r²SCAN predicts that TiO2 in P42/mnm, #136 (rutile-type structure, in tension along [110], other stresses relaxed) (remark: not checked against measurements; in r2SCAN an instability sets in before the peak) has an engineering tensile strain at the peak stress of 13.8 %.